DD-PBE0 on HSE06 geometries predicts that a S-vacancy complex (SSi–VSi) in diamond cubic elemental silicon (charge -1, spin 1/2, about Cs symmetry, nucleus: Si with 3 Si at 2.36 to 2.43 Å, with the most spin, mean of 2 alike) (remark: sensitive to the k-mesh) has a net spin on the atom (in its Voronoi cell) of 0.220 electrons.